compound	symmetry	method	remark	formation energy referenced to the P42/nmc phases of ZrO2 and TiO2 [meV/atom]
ZrTi3O8	I-42m, No. 121	DFT-LDA	doubtful: it includes the strain energy of another functional's geometry	-2.075
zirconium titanate (ZrTiO4)	I4_1/a, No. 88	DFT (PBEsol)	doubtful: it includes the strain energy of another functional's geometry	-57.67
Zr3TiO8	I-42m, No. 121	DFT (PBE)	doubtful: it includes the strain energy of another functional's geometry	-30.43